RbH₂PO₃S (space group Cm, No. 8); HSE06; V/N 15.8 Å³ per atom
Ga₂AlInP₄ (space group Amm2, No. 38); GFN1-xTB (tight binding); V/N 22.9 Å³ per atom
CsNa2P (space group R-3m); HSE06; D_calc 2.672 g/cm^3; nearest-neighbor distance averaged over all atoms 3.072 Å; a 4.941 Å; unit-cell parameter c 18.51 Å; P-site bond length averaged over the 6 nearest neighbours 2.898 Å
HgIn4As4Se (space group R3m); HSE06 (remark: doubtful: the gap is so narrow that the bands may be inverted); harmonic average of the effective mass of holes over crystal directions 0.069 mₑ
AgCu (space group P6₃/mmc, No. 194); LDA; V/N 15.7 Å³ per atom
CaGe₂Si₂ (space group P6₃/mmc, No. 194); HISS (remark: doubtful); DOS within ~0.2 eV of E_F 0.238 states/eV per atom
SnPd₂Cu (space group Fm-3m, No. 225); TPSS; DOS within ~0.2 eV of E_F 0.384 states/eV per atom; Fermi velocity averaged over the Fermi surface 9.161 10⁵ m/s
K₃SH (space group Pm-3m, No. 221); PBEsol; D_calc 2.001 g/cm^3; nearest-neighbor distance averaged over all atoms 2.706 Å; a 4.997 Å; K-site bond length averaged over the 2 nearest neighbours 2.499 Å